First-principles data

r2SCAN predicts that cubic Ba2AlNbO6 (space group Fm-3m) has a Hill shear modulus of 105.7 GPa, a Young's modulus E in the Hill approximation of 264.2 GPa, an elastic stiffness constant C11 of 272.2 GPa, an elastic stiffness constant C12 of 127.8 GPa, an elastic stiffness constant C44 of 136.5 GPa and a maximum phonon frequency at Γ (simulation cell) of 762.1 cm^-1.
PET-OMAD-S (machine-learned potential) predicts that Ba2SeH2 (space group I4/mmm) has a Hill shear modulus of 14.28 GPa, a Young's modulus E in the Hill approximation of 37.77 GPa, an elastic stiffness constant C11 of 66.90 GPa, an elastic stiffness constant C12 of 18.15 GPa, an elastic stiffness constant C13 of 26.33 GPa and an elastic stiffness constant C33 of 46.61 GPa.
PET-OMat-S (machine-learned potential) gives YNi2Al (space group P4/mmm) a Hill shear modulus of 32.07 GPa, a Young's modulus E in the Hill approximation of 86.90 GPa, an elastic stiffness constant C11 of 114.8 GPa, an elastic stiffness constant C12 of 76.82 GPa, an elastic stiffness constant C13 of 99.06 GPa and an elastic stiffness constant C33 of 157.2 GPa.
PBEsol predicts that tetragonal Mg2SSe (space group I-42d) has a Hill shear modulus of 16.55 GPa, a Young's modulus E in the Hill approximation of 44.98 GPa, an elastic stiffness constant C11 of 65.08 GPa, an elastic stiffness constant C12 of 47.06 GPa and an elastic stiffness constant C13 of 47.11 GPa.
PET-OMAD-S (machine-learned potential) gives monoclinic AlNbO4 (space group P2/c) a Hill shear modulus of 81.62 GPa, a Young's modulus E in the Hill approximation of 216.1 GPa, a Poisson's ratio (Hill) of 0.324, a longitudinal sound speed in the polycrystalline material of 7.862 km/s, a polycrystalline shear wave velocity of 4.012 km/s and a Debye temperature from elastic constants of 620.4 K.
PET-OMAD-S (machine-learned potential) predicts that orthorhombic B4PAsSb2 (space group Amm2) has a Hill shear modulus of 86.07 GPa, a Young's modulus E in the Hill approximation of 208.6 GPa, a Poisson's ratio (Hill) of 0.212, a Vickers hardness (empirical model) of 13.00 GPa, a longitudinal sound speed in the polycrystalline material of 6.583 km/s and a polycrystalline shear wave velocity of 3.981 km/s.
PET-OMat-S (machine-learned potential) gives hexagonal Mo6Ge2P (space group P-62m) a Hill shear modulus of 85.05 GPa, a Young's modulus E in the Hill approximation of 226.3 GPa, an elastic stiffness constant C11 of 322.3 GPa, an elastic stiffness constant C12 of 199.4 GPa, an elastic stiffness constant C13 of 157.0 GPa and an elastic stiffness constant C33 of 331.0 GPa.
SevenNet-l3i5 (machine-learned potential) predicts that tetragonal TiCoSi (space group P4/nmm) has a Hill shear modulus of 48.62 GPa, a Young's modulus E in the Hill approximation of 131.7 GPa, an elastic stiffness constant C11 of 197.3 GPa, an elastic stiffness constant C12 of 140.7 GPa, an elastic stiffness constant C13 of 124.6 GPa and an elastic stiffness constant C33 of 190.1 GPa.
PET-OMat-S (machine-learned potential) predicts that triclinic MgZn3Ge4As8 (space group P1) has a Hill shear modulus of 32.46 GPa, a Young's modulus E in the Hill approximation of 81.59 GPa, a Poisson's ratio (Hill) of 0.257, a longitudinal sound speed in the polycrystalline material of 4.551 km/s, a polycrystalline shear wave velocity of 2.604 km/s and a Debye temperature from elastic constants of 298.3 K.
PET-OMat-S (machine-learned potential) predicts that cubic TaNiCo4 (space group F-43m) has a Hill shear modulus of 75.68 GPa, a Young's modulus E in the Hill approximation of 199.7 GPa, an elastic stiffness constant C11 of 277.4 GPa, an elastic stiffness constant C12 of 138.0 GPa, an elastic stiffness constant C44 of 79.96 GPa and a Poisson's ratio (Hill) of 0.320.
PET-OMAD-S (machine-learned potential) gives orthorhombic TaZr2W2Mo (space group Amm2) a Hill shear modulus of 48.64 GPa, a Young's modulus E in the Hill approximation of 133.3 GPa, a Poisson's ratio (Hill) of 0.371, a longitudinal sound speed in the polycrystalline material of 4.253 km/s, a polycrystalline shear wave velocity of 1.928 km/s and a Debye temperature from elastic constants of 249.3 K.
PET-OMat-S (machine-learned potential) predicts that tetragonal V2In (space group I4/mmm) has a Hill shear modulus of 78.65 GPa, a Young's modulus E in the Hill approximation of 195.4 GPa, an elastic stiffness constant C11 of 213.8 GPa, an elastic stiffness constant C12 of 109.7 GPa, an elastic stiffness constant C13 of 73.50 GPa and an elastic stiffness constant C33 of 202.5 GPa.
PET-MAD-S 1.6+D3(BJ) (machine-learned potential) predicts that orthorhombic BaZnOSe (space group Cmcm) has a Hill shear modulus of 39.71 GPa, a Young's modulus E in the Hill approximation of 97.88 GPa, a Poisson's ratio (Hill) of 0.233, a longitudinal sound speed in the polycrystalline material of 4.340 km/s, a polycrystalline shear wave velocity of 2.562 km/s and a Debye temperature from elastic constants of 309.1 K.
Stillinger-Weber (force field) gives triclinic Cd2Hg4Se3S3 (space group P1) a Hill shear modulus of 25.71 GPa, a Young's modulus E in the Hill approximation of 67.25 GPa, a maximum phonon frequency at Γ (simulation cell) of 356.3 cm^-1, a ΔE_mix vs. Cmc21 CdHg2S3 and Cmc21 CdHg2Se3 of 3.751 meV/atom, a Poisson's ratio (Hill) of 0.308 and a longitudinal sound speed in the polycrystalline material of 3.608 km/s.
MACE-MPA-0 (machine-learned potential) gives HfTiOS (space group R3m) a Hill shear modulus of 71.02 GPa, a Young's modulus E in the Hill approximation of 185.8 GPa, an elastic stiffness constant C11 of 241.0 GPa, an elastic stiffness constant C12 of 88.47 GPa, an elastic stiffness constant C13 of 131.3 GPa and an elastic stiffness constant C33 of 288.7 GPa.
HISS predicts that orthorhombic Ga4P2AsSb (space group Pmm2) has a Hill shear modulus of 53.35 GPa, a Young's modulus E in the Hill approximation of 131.1 GPa, a Poisson's ratio (Hill) of 0.229, a Vickers hardness (empirical model) of 8.056 GPa, a longitudinal sound speed in the polycrystalline material of 5.531 km/s and a polycrystalline shear wave velocity of 3.280 km/s.
PET-OMAD-S (machine-learned potential) predicts that trigonal ScAgSe2 (space group P-3m1) has a Hill shear modulus of 21.49 GPa, a Young's modulus E in the Hill approximation of 58.55 GPa, an elastic stiffness constant C11 of 108.4 GPa, an elastic stiffness constant C12 of 50.11 GPa, an elastic stiffness constant C13 of 53.75 GPa and an elastic stiffness constant C33 of 105.9 GPa.
PBEsol gives trigonal In2PSb (space group P3m1) a Hill shear modulus of 24.27 GPa, a Young's modulus E in the Hill approximation of 62.93 GPa, an elastic stiffness constant C11 of 85.65 GPa, an elastic stiffness constant C12 of 36.37 GPa, an elastic stiffness constant C13 of 29.06 GPa and an elastic stiffness constant C33 of 104.0 GPa.
PET-OMAD-S (machine-learned potential) predicts that tetragonal SrAg2SnSi (space group I4mm) has a Hill shear modulus of 30.37 GPa, a Young's modulus E in the Hill approximation of 79.05 GPa, an elastic stiffness constant C11 of 109.4 GPa, an elastic stiffness constant C12 of 26.43 GPa, an elastic stiffness constant C13 of 56.91 GPa and an elastic stiffness constant C33 of 103.4 GPa.
PET-OMAD-S (machine-learned potential) gives Sc2Pd3Sn2 (space group R3m) a Hill shear modulus of 34.57 GPa, a Young's modulus E in the Hill approximation of 93.99 GPa, an elastic stiffness constant C11 of 171.0 GPa, an elastic stiffness constant C12 of 98.87 GPa, an elastic stiffness constant C13 of 72.06 GPa and an elastic stiffness constant C33 of 176.3 GPa.
HSE06 gives tetragonal AgCuZnGeTe4 (space group I-4) a Hill shear modulus of 20.82 GPa, a Young's modulus E in the Hill approximation of 54.48 GPa, an elastic stiffness constant C11 of 65.61 GPa, an elastic stiffness constant C12 of 38.42 GPa, an elastic stiffness constant C13 of 38.50 GPa and an elastic stiffness constant C33 of 64.80 GPa.
PBEsol gives monoclinic K2CdBr2Cl2 (space group C2/m) a Hill shear modulus of 9.18 GPa, a Young's modulus E in the Hill approximation of 23.79 GPa, a maximum phonon frequency at Γ (simulation cell) of 231.4 cm^-1, a Poisson's ratio (Hill) of 0.296, a longitudinal sound speed in the polycrystalline material of 3.075 km/s and a polycrystalline shear wave velocity of 1.655 km/s.
PBEsol gives cubic RbCsS (space group F-43m) a Hill shear modulus of 6.61 GPa, a Young's modulus E in the Hill approximation of 17.49 GPa, an elastic stiffness constant C11 of 29.00 GPa, an elastic stiffness constant C12 of 10.24 GPa and an elastic stiffness constant C44 of 5.21 GPa.
PET-MAD-S 1.6 (machine-learned potential) gives tetragonal Cs4Na4Po3Te (space group I4mm) a Hill shear modulus of 7.14 GPa, a Young's modulus E in the Hill approximation of 18.27 GPa, a maximum phonon frequency at Γ (simulation cell) of 177.7 cm^-1, a ΔE_mix vs. P4/nmm CsNaPo and P4/nmm CsNaTe of -0.381 meV/atom, a Poisson's ratio (Hill) of 0.280 and a longitudinal sound speed in the polycrystalline material of 2.265 km/s.